Computed values

* a layer of atomic F on the stepped Mo(321) surface, 5.4 F atoms/nm²: rev-vdW-DF2 (remark: this method missed its lab check on pure metals) mean adsorption energy per F atom (F taken from gaseous HF minus ½ H2, negative if exothermic) -1.93 eV